First-principles data

With r2SCAN meta-GGA, we obtain for neutral v_Sc in Ga3Rh2RuSc3 (P-62m, #189) (27-atom host supercell) a mean outward shift of the defect site's first shell of neighbours of -0.056 Å and a largest shift of a host atom of 0.122 Å.
Calculations on neutral Mn_Ni in NiFe3Mn3 (R3m, #160) (28-atom host supercell) with r2SCAN meta-GGA (remark: doubtful: the cell may not be fully relaxed) yield a mean outward shift of the defect site's first shell of neighbours of 0.020 Å and a largest shift of a host atom of 0.313 Å.
Calculations on a neutral Sc vacancy (next to 1 Al, 7 Mg and 6 Sc) in Mg5Sc6Al (Cmmm) (36-atom cell) with r2SCAN meta-GGA yield a mean outward shift of the defect site's first shell of neighbours of -0.052 Å and a largest shift of a host atom of 0.346 Å.
Calculations on neutral Y_Mo in MoY3C3 (Cmcm, #63) (28-atom host supercell) with r2SCAN meta-GGA yield a mean outward shift of the defect site's first shell of neighbours of 0.299 Å and a largest shift of a host atom of 0.367 Å.